Computed values

Ca₃LaY₄C₁₆ [I4mm] / r²SCAN / density 3.735 g cm⁻³ / mean distance to the closest neighbouring atom 1.686 Å / unit-cell parameter a 5.330 Å / lattice parameter c 25.26 Å / mean interatomic distance between lanthanum and its 10 nearest neighbouring atoms 2.719 Å / mean interatomic distance between calcium and its 10 nearest neighbouring atoms 2.705 Å